First-principles data

## indium zinc oxide (amorphous, 1 In per 3 Zn), Zn atom (bonded to 4 O; 3.66 Å from the defect) at an O vacancy holding one H (charge -1; as H on metal; the missing O was bonded to 1 In and 3 Zn; nearest metals Zn at 1.5 Å, Zn at 1.9 Å, In at 2.2 Å, Zn at 2.7 Å and Zn at 2.9 Å)
r²SCAN results
remark: not checked against measurements; a learned potential made the glass; it may ionize in a larger cell; metals trap two of the electrons, and in HSE06 such forms are almost never as stable as charge +1; without the cell's charged background, about 0.2 eV higher per unit of positive charge; with the core hole its sign may differ
initial-state Zn 1s core-level binding energy shift relative to the Zn average in the defect-free film: 0.18 eV
defect-induced initial-state shift in the Zn 1s binding energy of the same atom: 0.04 eV